Simulation summary

At the r2SCAN ΔSCF on r2SCAN+rVV10 geometries level, a surface Rh atom (bonded to 9 Rh, and to O of the adsorbate; 0.1 Å above the adsorbate-free surface's top heavy atom) beside intact adsorbed SO2 on Rh(111) (clean surface) (adsorbed at a surface density of 1.01 × 10¹⁴ per cm²) shows a binding energy of the Rh 3d5/2 photoemission line (zero at the Fermi level, calibrated using one measured line) of 307.07 eV, a binding energy offset of the rhodium 3d5/2 photoemission peak from the substrate's own peak of -0.15 eV, a Rh 3d5/2 initial-state shift vs. the substrate line of -0.24 eV and a final-state contribution to the Rh 3d5/2 core-level shift relative to the substrate peak of 0.09 eV.
According to RPBE//r2SCAN+rVV10, the reaction Cl* + H* → HCl(g) (recombinative desorption) at neighbouring atoms of two dimers in one row (Si-Cl and Si-H) on otherwise clean silicon(001)-2×1 with one tin atom bonded to the first atom as its dimer partner (lateral cell area of 2.36 nm²) (remark: not checked against measurements) has a reaction energy to the separated products of 2.12 eV.
At the harmonic transition-state theory on RPBE//rev-vdW-DF2 level, splitting of CHC(C)C(CH3)CO* into co-products CCC(CH3)CO* and CH* on the (10-15) face of ruthenium shows a log10 k_f(200 °C) in s⁻¹ of -3.1, a log10 k_f(300 °C) in s⁻¹ of -0.4, a log10 k_f(400 °C) in s⁻¹ of 1.5 and a log10 of the reverse rate constant in s⁻¹ at 300 °C, per site at unit coverages of -1.3.
At the r2SCAN+rVV10 level, a free-standing (100) film of 6 cation layers cut from monoclinic (P21/c) ZrO2 (with 2 HF taken up on each face per 28 Å² cell) (remark: not checked against measurements) shows a relative change in interlayer spacing from the bulk value for cation layers 1 and 2 (layer 1 at the surface, mean of the two faces) of 0.2 %, a relative change in interlayer spacing from the bulk value for cation layers 2 and 3 (layer 1 at the surface, mean of the two faces) of 0.0 % and a relative change in interlayer spacing from the bulk value for cation layers 3 and 4 (layer 1 at the surface, mean of the two faces) of 0.0 %.
According to DFT-r2SCAN, an O atom (neighbours Ga at 1.86 Å (which has 4 O), Ga at 1.96 Å (5 O), Ga at 2.17 Å (5 O), In at 2.28 Å (7 O)) in a-In-Ga-O (cation ratio In:Ga = 1:2) (sample 1, generated by quenching, no defect introduced) (remark: not checked against measurements; a learned potential made the glass) has an initial-state contribution to the O 1s binding energy shift from the average over O atoms in the defect-free film of 0.09 eV.
According to RPBE//rev-vdW-DF2, the reaction MoH2Cp2* + H* → MoHCp2* + H2* on Mo(111) (remark: this method puts whole depositions too far uphill) has a reaction energy with each species adsorbed separately of -0.70 eV.
At the ωB97M-V//r2SCAN+rVV10 level, the ligand transfer F* + BCl3 → Cl* + BFCl2, which hands Cl to a top Al atom (originally bonded to 5 F) on alpha-AlF3 (01-12), 5-fold coordinated site (A = 1.92 nm² per surface cell) (remark: r2SCAN+rVV10 missed its lab check on barriers; a lower path may exist; the ligand ends on another atom; the saddle may be that of another motion) shows an overall barrier height with desorption, max(E_j − E_i) for state j after state i of 0.77 eV.
At the HSE06 on r2SCAN geometries level, a Ga atom (with a share of the trapped electrons; neighbours O at 1.92, 1.93 and 1.96 Å; nearest metal Zn at 2.49 Å; 1.6 Å from the defect) at an O vacancy holding one H (charge -1; as H on metal; the missing O was bonded to 2 Ga and 1 Zn; nearest metals Ga at 1.6 Å, Zn at 1.6 Å, Ga at 1.9 Å, Zn at 3.6 Å and Ga at 3.8 Å) in a-InGaZnO4 (remark: such values missed their lab check; a learned potential made the glass; metals trap two of the electrons, and in HSE06 such forms are almost never as stable as charge +1; includes a lasting rearrangement of the glass) shows a C_Q (e²qQ/h) of ⁷¹Ga of 27.6 MHz and an electric field gradient asymmetry parameter of 0.71.